La-doped HfO<sub>2</sub>/SiO<sub>2</sub>/Si(001), O atom (bonded to 1 H at 1.00 Å, 2 Hf at 2.15 to 2.17 Å and 1 La at 2.49 Å; bonded to the added H; 2.2 Å into the amorphous HfO2 from the SiO2/HfO2 interface nearest the channel's upper face) at an O vacancy with added H (charge +3; 2.2 Å into the amorphous HfO2 from the SiO2/HfO2 interface nearest the channel's upper face) in a stack
functional: HSE06 hybrid DFT
remark: one small model of the interface; includes a wider rearrangement of the stack; atoms move off their sites; the passivant doesn't stay bonded at the defect
ground-state IAO charge of O: -0.73 e